Calculations on LiLuAg (space group P-62m, #189) with DFT (PBEsol) yield an average volume per atom of 20.3 Å3/atom.
Calculations on K<sub>4</sub>SiCN<sub>4</sub> (space group C2/m, #12) with hybrid DFT (HSE06) (remark: doubtful: the cell and its end members may not have kept one structure) yield a mixing energy relative to K<sub>2</sub>CN<sub>2</sub> and K<sub>2</sub>SiN<sub>2</sub> in the C2/m structure of 23.25 meV/atom.